Computed values

At the DFT (PBE) level, Ca<sub>3</sub>BN<sub>3</sub>(110) (P4/mmm, tetragonal) (film thickness 12.6 Å) shows an electron affinity χ of 2.02 eV.
According to PBE+D3(BJ), the (0001) surface plane of low quartz (SiO<sub>2</sub>) (film thickness 9.1 Å) has an electron affinity χ of 4.65 eV. Experimentally, SiO2 (amorphous) has an electron affinity of 0.9 eV (300 K, approximate).